Simulation summary

compound & system & method & remark & surface reaction energy ΔE, each adsorbate in its own cell [eV] \\
\hline
the reaction MoO3* → MoO2* + O* on Mo(321) & - & RPBE//rev-vdW-DF2 & this method puts whole depositions too far uphill & -0.69 \\
Ru(10$\bar{1}$1) surface reaction cyclo[CH(O)CH$_2$CH$_2$CHCHCH]* → 1,3-cyclohexadiene* + O* & chd: 1,3-cyclohexadiene & RPBE//rev-vdW-DF2 & not checked against measurements & -0.75 \\